Computed values

ZrNbC2 in R-3m, neutral C interstitial, 28-atom cell, from the pure elements | DFT (PBEsol) | formation enthalpy: 4.07 eV
GaLuO₃ in R3c | DFT (PBE) | mean atomic volume: 11.8 Å^3/atom